First-principles data

BEEF-vdW gives the N_i^× defect in cubic Sr2TiTaO6 (Fm-3m, #225) (30-atom cell, μ_i = μ_i(pure element)) (remark: doubtful: it includes the strain energy of another functional's geometry) a formation energy of 7.64 eV.